Formula, Case, Theory, Remark, Result
"MgZnO2 (Pmc2₁) with Al replacing 3.12% of the Mg atoms, a dopant density of 6.6×10²⁰ cm⁻³", "neutral dopants arranged periodically in an ordered alloy, fixed undoped r2SCAN cell, without spin-orbit interaction", LAK on r2SCAN geometries, not checked against measurements, "Fermi level position above the CBM (pristine host, same electron density, compensating jellium) 0.741 eV"
GaAlAs2 (P-4m2) with Si on 12.5% of the Al sites (1.4×10²¹ cm⁻³), "ordered alloy, periodic array of neutral dopants, at the undoped r2SCAN lattice, no spin-orbit coupling", TASK on r2SCAN geometries, not checked against measurements; the sampled k-points may miss some valleys, "Fermi level position above the CBM (pristine host, same electron density, compensating jellium) 0.587 eV"
Zn2SnO4 (P4122) with Sb at 3.12% of the Zn positions and a dopant density of 7.7×10^20 cm^-3, "ordered array of neutral impurities, 4 nearest-neighbor O, pure host's r2SCAN lattice, local symmetry 2, spin-orbit coupling neglected", LAK on r2SCAN geometries, not checked against measurements, Fermi level position above the conduction band edge of the undoped host in the rigid-band approximation (RBA) at the same electron count 0.945 eV; rigid-band density of states at the Fermi level of the undoped host at the same electron concentration 1.5e+21 per eV per cm³
"B-substituted InGaZnO4 (R3m, 11.1% of the Zn sublattice, 1.4×10²¹ cm⁻³)", "crystal with separate Ga and Zn layers, neutral dopants in a periodic supercell, undoped r2SCAN lattice parameters, Cs site symmetry, without SOC", HSE06 on r2SCAN geometries, "not checked against measurements; another form is close in energy, and other methods may prefer it", EF − EC 1.353 eV
"SiC (polytype 4H, P63mc) with 3.8×10²⁰ cm⁻³ of Sb impurities at 0.781% occupancy of the C sublattice", "r2SCAN cell dimensions of the dopant-free crystal, periodic neutral dopants, h site 4-fold coordinated by Si, local point group 3m, spin-orbit effects excluded", TASK on r2SCAN geometries, "not checked against measurements; another form is close in energy, and other methods may prefer it", "Fermi level position above the CBM (pristine host, same electron density, compensating jellium) 0.246 eV"
cubic BN (F-43m) with O on 6.25% of the N sites (5.3×10²¹ cm⁻³), "periodic array of neutral dopants, at the undoped r2SCAN lattice, no spin-orbit coupling", LAK on r2SCAN geometries, not checked against measurements, "Fermi level position above the CBM (pristine host, same electron density, compensating jellium) 1.112 eV"
"MgZnO2 (Pmc2₁) with Sb replacing 3.12% of the Zn atoms, a dopant density of 6.6×10²⁰ cm⁻³", "ordered alloy host, neutral dopants in a periodic supercell, lattice fixed at undoped r2SCAN values, Cs site, without spin-orbit coupling", TASK on r2SCAN geometries, "not checked against measurements; another form is close in energy, and other methods may prefer it", "Fermi level position above the CBM (pristine host, same electron density, compensating jellium) 0.691 eV"
"O-doped AlN (P63mc, 6.25% of N sites substituted, 3.0×10²¹ cm⁻³)", "non-SOC calculation, ordered array of neutral impurities, host at its undoped r2SCAN lattice constants", LAK on r2SCAN geometries, not checked against measurements; the sampled k-points may miss some valleys, "Fermi level position above the CBM (pristine host, same electron density, compensating jellium) 0.975 eV"
F-43m BP host with silicon incorporated at 1.56% of the boron lattice positions (6.7×10²⁰ cm⁻³), "non-SOC calculation, ordered array of neutral impurities, host at its undoped r2SCAN lattice constants", r²SCAN, not checked against measurements, EF − EC 0.190 eV
"GaAlAs2:Te (P-4m2, 6.25% of As sites, [Te] = 1.4×10²¹ cm⁻³)", "neutral dopants arranged periodically in an ordered alloy, fixed undoped r2SCAN cell, without spin-orbit interaction", TASK on r2SCAN geometries, not checked against measurements; the sampled k-points may miss some valleys, "Fermi level position above the CBM (pristine host, same electron density, compensating jellium) 0.587 eV"
rutile GeO2 (P42/mnm) with W on 4.17% of the Ge sites (1.5×10²¹ cm⁻³), "periodic array of neutral dopants, at the undoped r2SCAN lattice, site symmetry mmm, no spin-orbit coupling", r²SCAN, "not checked against measurements; another form is close in energy, and other methods may prefer it; dopant states pin the Fermi level, so the carrier count is an estimate", Fermi level position above the conduction band edge of the undoped host in the rigid-band approximation (RBA) at the same electron count 0.202 eV; rigid-band density of states at the Fermi level of the undoped host at the same electron concentration 4.7e+20 per eV per cm³
MgZnO2 (Pmc21) with Hf on 3.12% of the Mg sites (6.6×10²⁰ cm⁻³), "ordered alloy, periodic array of neutral dopants, at the undoped r2SCAN lattice, no spin-orbit coupling", LAK on r2SCAN geometries, not checked against measurements, Fermi level position above the conduction band edge of the undoped host in the rigid-band approximation (RBA) at the same electron count 1.084 eV; rigid-band density of states at the Fermi level of the undoped host at the same electron concentration 2.3e+21 per eV per cm³
F-43m ZnSe host with iodine incorporated at 1.56% of the selenium lattice positions (3.4×10²⁰ cm⁻³), "non-SOC calculation, ordered array of neutral impurities, host at its undoped r2SCAN lattice constants", r²SCAN, not checked against measurements, EF − EC 0.871 eV